According to rev-vdW-DF2, decomposition of adsorbed CH2NH2 to adsorbed CH2 and adsorbed NH2 on Ni/Si-terminated NiSi(111) has a C-N distance in the transition state (breaking bond) of 2.15 Å, a magnitude of the transition state's imaginary frequency (rigid slab) of 438 cm-1, a net Bader charge on the adsorbate in the transition state of -1.11 e and a zero-point correction to the forward barrier of -0.13 eV.
According to ωB97M-V/SMD//B3LYP-D4, water-induced In–P bond scission in aqueous In(OH)2(H2O)-PH2 (a molecular model of InP) (hydrolysis in pure water, 2 additional explicit water molecules) (remark: this method missed its lab check; the change with temperature is unreliable; the metal has fewer neighbors than in many solids, so may react far more easily than its film; the metal may hold too few waters; ωB97M-V's barriers on metals are below measured ones) has a Gibbs energy barrier at 80 °C (largest rise from the reactants or any minimum reached first) of 105.8 kJ/mol, a log10 of the Eyring rate per bond in s⁻¹ (80 °C, in pure water) of -2.8, a Gibbs energy barrier at 160 °C (largest rise from the reactants or any minimum reached first) of 121.7 kJ/mol and a log10 of the Eyring rate per bond in s⁻¹ (160 °C, in pure water) of -1.7.
At the ωB97M-V//ωB97X-D3(BJ) level, the gas-phase formation of Sn(SiH3)Cl3 and HCl from SnCl4 and SiH4 by silylation (remark: not checked against measurements) shows an activation enthalpy at 298 K (from separated reactants, singlet path) of 205.1 kJ/mol.
At the PBE0-D3(BJ) level, the gas-phase reaction AlHF2 → AlHF + F (remark: not checked against measurements) shows a bond dissociation enthalpy at 298 K of 631.4 kJ/mol and a reaction entropy at 298 K and 1 bar of 140 J/(mol K).
According to r²SCAN+rVV10, a C atom (bonded to 3 H and N; one of 2 alike) of intact adsorbed SiMe3(NMe2) on clean CoSi2(111) surface with Si–Co–Si trilayer termination (adsorbed at a surface density of 0.91 × 10¹⁴ per cm²) has a bond length C-H of 1.09 Å, a bond length C-N of 1.49 Å and a height above the adsorbate-free surface's top heavy atom of 2.6 Å.
According to HSE06 hybrid DFT, H-adatom-decorated Pt_Mo in isolated 1L 2H-MoS2 has a most stable charge with Fermi level in mid gap of 0.00 e, a highest stable charge of 1 e and a lowest stable charge of -1 e.
According to HSE06//r²SCAN+rVV10, the reaction HBr(g) → Br(surface) + 1/2 H2(g) on initially bare Si0.5Ge0.5(100), with buckled dimers (p(2×2)), after adsorbing 13.1 Br per nm² (cell area 1.23 nm²) (remark: r2SCAN+rVV10 missed its lab check on metals; a rebuilt layer, which a real surface needn't reach; one random arrangement of the alloy) has a mean reaction energy (from zero up to this coverage) of -0.85 eV.
According to r²SCAN+rVV10, the reaction [C4H12NSi]* + Ru(tmm)(CO)3 → [C4H12NSi]Ru(tmm)(CO)2* + CO (Ru(tmm)(CO)3 = tricarbonyl(trimethylenemethane)ruthenium) at a full inhibitor layer of bis(dimethylamino)dimethylsilane (bound by SiMe2(NMe2)2 + H* → SiC4H12N* + C2H7N; 1.9 per nm²), less one molecule per cell, on disordered RuO2/Ru(0001) with 3.8 OH nm⁻², a stand-in for ruthenium's native oxide (supercell area of 1.57 nm²) (remark: an unconfirmed saddle; one patch of a glass that a learned potential made) has a Bader charge of the reacting N atom at the transition state of -1.52 e, a Bader charge of the reacting Ru atom at the transition state of 0.82 e and a Bader charge of the reacting C atom at the transition state of 1.17 e.
According to r²SCAN+rVV10, single Sb atom on free-standing monolayer 1H-WS2 with a V_WS3 vacancy complex (one W and three neighbouring S, cut from the upper face) (landing site when arriving from above) has a Bader charge of Sb of 0.28 e, a Hirshfeld moment of Sb of 0.03 μB, a net spin moment of 1 μB and a shortest Sb-W distance of 2.76 Å.
At the r²SCAN+rVV10//rev-vdW-DF2 level, surface-bound CH3O on the Si-terminated (112) plane of tetragonal-phase WSi2 (A = 1.24 nm²) (remark: not checked against measurements; the surface itself rearranges; at best metastable in rev-vdW-DF2; may be far too high, as forms that rebuild the surface were set aside) shows a mean formation energy per adsorbate (12.9 per nm², against CH4(g), H2O(g) and H2(g)) of 0.87 eV.
At the r²SCAN+rVV10 level, Mo/Cu(110) (single adatom, 1.5% biaxial compression) (remark: the adatom is metastable, as it's lower once it enters or rearranges the surface; functionals disagree on its spin) shows a distance to the nearest Cu atom (at its lowest site) of 2.60 Å, a height above the clean surface's outermost atom (at its lowest site) of 1.43 Å, a Bader charge (at its lowest site) of 0.40 e and a magnitude of its Hirshfeld spin moment (at its lowest site) of 3.71 μB.
At the r2SCAN meta-GGA level, an O atom (bonded to 2 In and 2 Zn; to 2 In and 3 Zn without the defect; 2.92 Å from the defect) at an O vacancy (charge +2; the missing O was bonded to 1 In and 3 Zn; nearest metals Zn at 2.0 Å, Zn at 2.2 Å, Zn at 2.5 Å, In at 2.6 Å and Zn at 3.4 Å) in amorphous oxide of In and Zn in the atomic ratio 1:1 (remark: such values missed their lab check; a learned potential made the glass) shows a quadrupole coupling C_Q of ¹⁷O of 3.41 MHz and a field-gradient asymmetry η of 0.40.
According to HSE06 on r²SCAN geometries, an O atom (bonded to 4 In; 3.27 Å from the defect) at an O vacancy (charge 0; the missing O was bonded to 1 In, 2 Ga and 1 Zn; nearest metals Ga at 1.6 Å, In at 1.7 Å, Ga at 2.5 Å, Zn at 2.6 Å and In at 3.8 Å) in amorphous oxide with a metal composition of In:Ga:Zn = 1:2:1 (remark: such values missed their lab check; a learned potential made the glass) has a quadrupole coupling C_Q of ¹⁷O of -1.87 MHz.
According to transition-state theory on PBE0-D3(BJ), the gas-phase reaction Co(MeCp)(chd) + NH3 → Co(NH2)(chd) + MeCpH (chd: 1,3-cyclohexadiene) (remark: not checked against measurements; the products need a change of spin; the barrier from the reactants' complex may be much higher) has a log10 of the rate per molecule in s⁻¹ under 100 Pa of the co-reactant (200 °C) of -16.4, a log10 of the rate per molecule in s⁻¹ under 100 Pa of the co-reactant (300 °C) of -13.0 and a log10 of the rate per molecule in s⁻¹ under 100 Pa of the co-reactant (400 °C) of -10.5.
At the rev-vdW-DF2 on r²SCAN+rVV10 geometries level, In adatom on a free-standing InSe monolayer containing a single top-layer Se vacancy (remark: the same calculation in r2SCAN+rVV10 missed its lab check) shows a binding energy (at its deepest site, against the free atom, positive if bound) of 1.94 eV, an energy relative to the free atom (at the transition state for passing through) of -0.27 eV, an energy relative to an adatom on the pristine sheet (at its deepest site) of -0.57 eV and an energy relative to an adatom on the pristine sheet (at the transition state for passing through) of 1.09 eV.
At the r²SCAN on r²SCAN+rVV10 geometries level, a C atom (bonded to 3 H and C; one of 2 alike) of intact adsorbed Ru(EtCp)2 on bare Ru(0001) slab (adsorbed at a surface density of 0.99 × 10¹⁴ per cm²) (remark: at best metastable, as a reacted form is lower) shows a Bader charge of C (ground state) of 0.03 e, a Bader charge of C (with the core hole, counting its charge) of -1.12 e, an adsorbate's gain of Bader electrons with the core hole (which overstates the charge transfer) of 0.48 and a range of the initial-state C 1s shifts over the like atoms (highest less lowest) of 0.08 eV.
According to HSE06 hybrid DFT, manganese incorporated on the indium sublattice (MnIn) in zinc blende indium(III) phosphide (using elemental reference phases for the atomic chemical potentials) (remark: a hybrid suits this metal reservoir poorly; not checked against measurements) has a formation energy with Fermi level in mid gap of -0.25 eV, a most stable charge with Fermi level in mid gap of -1 e, a formation energy with Fermi level at valence band top (charge 0) of 0.23 eV and a formation energy with Fermi level at valence band top (charge -1) of 0.46 eV.
At the transition-state theory on HSE06-D3(BJ)//r²SCAN+rVV10 level, the reaction O-H* + Si(nPr)(OMe)3 → O-Si(nPr)(OMe)2* + MeOH (Si(nPr)(OMe)3 = trimethoxy(propyl)silane) on amorphous Ta2O5 with 4.7 OH per nm² (1.27 nm² cell, gas at 10 Pa) (remark: r2SCAN+rVV10 missed its lab check on sticking probabilities; one patch of a glass that a learned potential made; the saddle may be that of another motion; the slab has a lower form) shows a Arrhenius activation energy of the reaction from the adsorbed state (250 °C) of 1.13 eV, a log10 of the rate constant of the reaction from the adsorbed state in s⁻¹ (250 °C) of 2.1 and a log10 of the reaction probability per collision (250 °C) of -4.2.
According to HSE06 (partly with r²SCAN force constants) + Boltzmann transport (3- and 4-phonon and isotope scattering), rutile stannic oxide (space group P4_2/mnm) (spherical average) (remark: not checked against measurements) has a lattice thermal conductivity at 300 K (free paths limited by boundaries to 20 nm) of 12.3 W/(m K), a lattice thermal conductivity at 300 K (free paths limited by boundaries to 100 nm) of 24.1 W/(m K) and a lattice thermal conductivity at 300 K (free paths limited by boundaries to 1000 nm) of 38.3 W/(m K).
At the r2SCAN meta-GGA level, a Ga atom (bonded to 4 O; 3.70 Å from the defect) at an O vacancy (charge 0; the missing O was bonded to 1 In and 2 Ga; nearest metals Ga at 1.6 Å, Ga at 1.8 Å, In at 2.2 Å, Ga at 3.2 Å and Ga at 3.5 Å) in amorphous oxide of In and Ga in the atomic ratio 1:2 (remark: such values missed their lab check; a learned potential made the glass) shows a quadrupole coupling C_Q of ⁷¹Ga of -15.7 MHz and a field-gradient asymmetry η of 0.75.
According to optB88-vdW//rev-vdW-DF2, surface decomposition of AlHBr* to AlBr* + H* on the Al termination of Al3Ta(110) (remark: the same calculation in rev-vdW-DF2 missed its lab check; the top lies below the separated reactants or products) has an activation barrier from the adsorbed reactant of 0.51 eV.
According to r2SCAN meta-GGA, V_O near the a-Al2O3/a-SiO2 interface (3-coordinated site (all Al) in amorphous Al2O3, 2.1 Å away from interface 2) (remark: one site in one model; shallow levels aren't counted; includes a wider rearrangement of the stack; a lower structure may be missing) has a stable charge with the Fermi level at the VBM of amorphous Al2O3 of 2 e and a stable charge with the Fermi level at the CBM of amorphous Al2O3 of -2 e.
According to HSE06 hybrid DFT, Bi adsorbed on free-standing single-layer InSe (remark: such sites, shapes and spins missed their lab check) has a height of the Bi atom above the sheet's outer atomic plane (charge +1) of 2.43 Å, a Bader charge of the Bi atom (charge +1) of 0.53 e, a net spin moment (charge 0) of 3 μB, a distance from the Bi atom to its nearest neighbour, Se (charge -1) of 2.79 Å, a height of the Bi atom above the sheet's outer atomic plane (charge -1) of 2.61 Å and a Bader charge of the Bi atom (charge -1) of 0.22 e.
At the ωB97M-V/C-PCM//B3LYP-D4 level, water-induced Si–Si bond scission in the SiH2(OH)-SiH3 cluster model of silicon in aqueous solution (neat H₂O, direct path not via an adduct, 3 added explicit H₂O) (remark: this method missed its lab check; the change with temperature is unreliable) shows a log10 of the Eyring rate per bond in s⁻¹ (80 °C, in pure water) of -4.6 and a log10 of the Eyring rate per bond in s⁻¹ (160 °C, in pure water) of -2.8.
At the HSE06 on r²SCAN geometries level, an In atom (bonded to 5 O; 2.65 Å from the defect) at interstitial H (charge -1; as a hydroxyl; nearest metals Zn at 2.5 Å, In at 2.7 Å, Zn at 2.7 Å, Ga at 3.0 Å and Zn at 3.2 Å) in amorphous InGaZnO4 of low density (5.24 g/cm³) (remark: such values missed their lab check, which had only other elements; a learned potential made the glass; metals trap two of the electrons, and in HSE06 such forms are almost never as stable as charge +1; includes a lasting rearrangement of the glass; the sign means little, as η is near 1) shows a quadrupole coupling C_Q of ¹¹⁵In of -146 MHz.
At the transition-state theory on optB88-vdW//r²SCAN+rVV10 level, the reaction Mo(NtBu)2(NMe2)2 → Mo(NtBu)(NMe2)2* + NtBu* (Mo(NtBu)2(NMe2)2 = bis(tert-butylimido)bis(dimethylamido)molybdenum) at a full inhibitor layer of butanethiol (bound by BuSH → C4H9S* + ½ H2; 5.9 per nm²) on Mo(110) (clean surface) (at a gas pressure of 10 Pa, in a 1.54 nm² simulation cell) (remark: not checked against measurements; a surface atom is drawn up, over an unknown barrier; from a constrained structure, not a true saddle; the final products' energy is unknown; the top may be a constrained point on the way into the layer; with estimated vibrations) shows a log10 of the net rate per site in s⁻¹, ignoring competing reactions (150 °C) of -98.6, a log10 of the net rate per site in s⁻¹, ignoring competing reactions (250 °C) of -81.0 and a log10 of the net rate per site in s⁻¹, ignoring competing reactions (350 °C) of -69.0.
According to dielectric-dependent range-separated hybrid r²SCAN, Sn on B's site beside Cl on N's site in free-standing monolayer h-BN has a most stable charge with Fermi level in mid gap of 0.00 e, a highest stable charge of 1 e and a lowest stable charge of -1 e.
At the ωB97M-V//ωB97X-D3(BJ) level, gaseous SnH2I (name: dihydridoiodotin) (remark: not checked against measurements; probably a little low, as the bonds to iodine come out too short) shows a vertical electron affinity of 1.93 eV and an anion vertical detachment energy of 3.08 eV.
At the DFT-LDA level, Ce-doped polar orthorhombic HfO2 (Pca2₁) with Ce on 6.25% of cation sites ((111) layer, -1% biaxial strain, one quasi-random Hf30Ce2O64 structure, lowest polarization-inversion path found with no constraint on the path, 32 formula units) (remark: not checked against measurements) shows a switching barrier of 44.1 meV per formula unit.
At the a collision-limit estimate on ωB97M(2)//PBE0-D3(BJ) level, the gas-phase reaction Sc(OEt)3 → Sc(OEt)2 + OEt (remark: not checked against measurements) shows a log10 of an upper bound on the high-pressure rate constant in s⁻¹ (200 °C) of -33.1, a log10 of an upper bound on the high-pressure rate constant in s⁻¹ (300 °C) of -24.1 and a log10 of an upper bound on the high-pressure rate constant in s⁻¹ (400 °C) of -17.7.
At the r2SCAN meta-GGA level, wurtzite AlN with Dy on 8.33% of the cation sites (stress-free, one quasi-random Al44Dy4N48 cell, single domain) (remark: not checked against measurements) shows an elastic constant C11 of 357 GPa, an elastic constant C12 of 138 GPa, an elastic constant C13 of 113 GPa, an elastic constant C33 of 332 GPa and an elastic constant C44 of 109 GPa.
According to HSE06-D3(BJ)//r²SCAN+rVV10, the reaction Ge2H6(g) → GeH3* + GeH3* (dissociative adsorption) at the two atoms of one dimer (bare Ge and bare Ge) on Si0.75Ge0.25(001)-(2×1) with H background coverage around the reaction site, fully strained to Si (−1.0%) (surface supercell of 2.36 nm²) (remark: not checked against measurements; one random arrangement of the alloy) has an adsorption energy before reaction (negative if bound) of -0.72 eV and a reaction energy (from the separated reactants to the product, at the best site found) of -2.43 eV.